Calculated properties

| crystal | case | theory | remark | result |
|---|---|---|---|---|
| the reaction HCOOH* → HCO* + OH* on Ru(0001) precovered with 2.5 acac per nm² | 1.59 nm² cell, acac: acetylacetonate | harmonic transition-state theory on RPBE//rev-vdW-DF2 | any barrier to entering the layer is left out | log10 of the reactive sticking coefficient at 300 °C, neglecting site blocking by the layer -9.6 |
| reaction MoCp2Cl2* → MoCpCl2* + (Cp)* on Mo(110) precovered with 5.7 CH3 per nm² | simulation cell of 1.75 nm² in the surface plane | harmonic transition-state theory on r2SCAN+rVV10//rev-vdW-DF2 | the same calculation in rev-vdW-DF2 missed its lab check on clean surfaces' barriers; any barrier to entering the layer is left out; no saddle, and the path may rise further; may be too fast, as any rise to the separated fragments isn't counted | log10 of the reactive sticking coefficient at 300 °C, neglecting site blocking by the layer 0.0 |
| decomposition of surface-bound HCOOH to surface-bound CHOH and O on Ir(111) with 2.9 coadsorbed PF$_{3}$ per nm² | simulation cell of 1.03 nm² in the surface plane | harmonic transition-state theory on RPBE//rev-vdW-DF2 | any barrier to entering the layer is left out | log10 of the reactive sticking coefficient at 300 °C, neglecting site blocking by the layer -16.2 |
| breakdown of RhCl(CO)$_{2}$* into RhCl(CO)* and CO* on an Rh(211) surface carrying a preadsorbed B layer of 10.3 atoms per nm² | simulation cell of 1.07 nm² in the surface plane | harmonic transition-state theory on optB88-vdW//rev-vdW-DF2 | the same calculation in rev-vdW-DF2 missed its lab check on clean surfaces' barriers; may be too fast, as any rise to the separated fragments isn't counted | log10 of the reaction probability per gas-surface collision at 300 °C 0.0 |